Benchmark for kochkarite (PbBi4Te7)

Density
- calculated, HSE06+D3: 8.27 g/cm³
- calculated, PBE+D3(BJ): 7.975 g/cm³
- lab: 7.91 g/cm³ (trigonal, X-ray density)
- lab: 7.89 g/cm³ (kochkarite, calculated from X-ray cell)
- lab: 7.94 g/cm³ (kochkarite, measured specific gravity, natural mineral)